Computed values

crystal, case, method, remark, result
reaction TiBr4* + AlCl3* → AlBrCl3* + TiBr3* on the Al-terminated Al3Ti(110) surface, -, harmonic transition-state theory on rev-vdW-DF2, "this method missed its lab check on barriers; the program warned about an electronic state; close to its periodic image, so may depend on the cell's size", "log10 k_fwd (s⁻¹ per site, unit coverages) at 200 °C 2.6; log10 k_fwd (s⁻¹ per site, unit coverages) at 300 °C 4.4; log10 k_fwd (s⁻¹ per site, unit coverages) at 400 °C 5.7; log₁₀(k_−1/s⁻¹), reverse step, per site with θ = 1 for each reacting adsorbate, T = 300 °C 11.9"
"dissociative electron ionisation of an isolated GeH2I molecule giving neutral GeH2, I⁺ and 2 outgoing electrons", -, CCSD(T)//ωB97X-D3(BJ), not checked against measurements, thermochemical threshold at 0 K 12.01 eV
O monovacancy close to the am-Al2O3/beta-Ga2O3(-201) heterointerface, "1.1 Å into the β-Ga2O3 from interface 1, total charge 0, reaction: the O vacancy + H2 → 2 H on its cations", RPBE + transition-state theory with a kT/h prefactor, one path at one site in one model; not checked against measurements, log10 of the zero-point-energy-corrected forward reaction frequency in Hz (s⁻¹) at 125 °C 10.5; log10 of the zero-point-energy-corrected forward reaction frequency in Hz (s⁻¹) at 400 °C 11.7; log10(k_rev/s⁻¹) with zero-point energy correction at 125 °C 0.2; log10(k_rev/s⁻¹) with zero-point energy correction at 400 °C 5.6
dissociation of SiH2ClI into SiH2I and Cl in the gas phase, -, r²SCAN-D4//ωB97X-D3(BJ), not checked against measurements, 0 K bond dissociation energy 4.46 eV